First-principles data

Q: What does TASK on r²SCAN+rVV10 geometries give for a shorted capacitor of tetragonal (P4mm) PbTiO3 (001) between Pt(001) electrodes (17 cation planes thick, ending in TiO2, fcc Pt strained to fit the film, abrupt single-domain model, with Hf in place of all the outermost cations at its top interface, polarized toward the top interface) (remark: not checked against measurements)?
A: The change in electron barrier height at the top interface relative to the stoichiometric interface is 1.47 eV.

Q: What does r²SCAN+rVV10 give for a shorted capacitor of tetragonal (P4mm) BaTiO3 (001) between SrO-ended SrRuO3(001) electrodes (17 cation planes thick, ending in TiO2, cubic perovskite SrRuO3 strained to fit the film, abrupt single-domain model, with Hf in place of all the outermost cations at its top interface, polarized away from the top interface) (remark: not checked against measurements)?
A: The change in electron barrier height at the top interface relative to the stoichiometric interface is -0.08 eV.

Task: estimate the LDA on r²SCAN+rVV10 geometries result for (001)-oriented polar orthorhombic Hf0.5Zr0.5O2 (space group Pca2_1) between short-circuited titanium-terminated TiN(111) electrodes (8 cation planes thick, ordered alloy, rock-salt TiN strained to fit the film, abrupt single-domain model, polarization counted from cubic fluorite, with 1/6 O removed for each outermost cation at its top interface, polarized toward the top interface) (remark: not checked against measurements; a band edge is near the Fermi level in r2SCAN+rVV10, so carriers may spill into the film; the reference film became distorted at an interface).
Answer: change in electron barrier height at the top interface relative to the stoichiometric interface -0.16 eV

Task: estimate the LDA on r²SCAN+rVV10 geometries result for a shorted capacitor of wurtzite Al0.67Sc0.33N (0001) between Ti-ended TiN(111) electrodes (8 cation planes thick, ordered alloy with zigzag chains of the rarer cation, rock-salt TiN strained to fit the film, abrupt single-domain model, with 1 N added for each outermost cation at its top interface, polarized toward the top interface) (remark: not checked against measurements; the electrode is strained by up to 5.6%).
Answer: change in electron barrier height at the top interface relative to the stoichiometric interface 0.25 eV

Q: What does r²SCAN+rVV10 give for a wurtzite Al0.67Sc0.33N(0001) capacitor with short-circuited Pt(111) electrodes (8 cation planes thick, ordered alloy with zigzag chains of the rarer cation, fcc Pt strained to fit the film, abrupt single-domain model, with 1/3 H added for each outermost cation at its top interface, polarized away from the top interface) (remark: not checked against measurements)?
A: The change in electron barrier height at the top interface relative to the stoichiometric interface is 0.13 eV.

Q: What does LDA on r²SCAN+rVV10 geometries give for the Mo/o-Hf0.5Zr0.5O2/Mo stack in short circuit ((001)-oriented Pca2_1 film, (110)-oriented metal) (8 cation planes thick, ordered alloy, bcc Mo strained to fit the film, abrupt single-domain model, polarization counted from cubic fluorite, with Ta in place of all the outermost cations and 1/2 O added for each outermost cation at its top interface, polarized away from the top interface) (remark: not checked against measurements)?
A: The change in electron barrier height at the top interface relative to the stoichiometric interface is 0.38 eV.

Task: estimate the PBEsol on r²SCAN+rVV10 geometries result for the W/o-Hf0.5Zr0.5O2/W stack in short circuit ((001)-oriented Pca2_1 film, (110)-oriented metal) (8 cation planes thick, ordered alloy, bcc W strained to fit the film, abrupt single-domain model, polarization counted from cubic fluorite, with 1/6 O removed for each outermost cation at its top interface, polarized toward the top interface) (remark: not checked against measurements).
Answer: change in electron barrier height at the top interface relative to the stoichiometric interface -0.14 eV

Q: What does r²SCAN+rVV10 give for a wurtzite Al0.67Sc0.33N(0001) capacitor with short-circuited Mo(110) electrodes (8 cation planes thick, ordered alloy with zigzag chains of the rarer cation, bcc Mo strained to fit the film, abrupt single-domain model, with 1 N added for each outermost cation at its top interface, polarized away from the top interface) (remark: not checked against measurements; an electrode reconstructed)?
A: The change in electron barrier height at the top interface relative to the stoichiometric interface is 1.07 eV.